* ruthenium (Ru) in R-3m, no. 166, (11-20) slab, thickness t = 4.0 Å: r²SCAN+SOC mean density of states in a window of roughly ±0.2 eV centred on E_F 1.410 states/eV per atom
* RhFeBaAs2 in I-4m2, no. 119, (100) slab, thickness t = 4.0 Å: HSE06 (remark: doubtful) mean density of states in a window of roughly ±0.2 eV centred on E_F 0.168 states/eV per atom, electron spin polarization in an energy window around E_F -7.09 %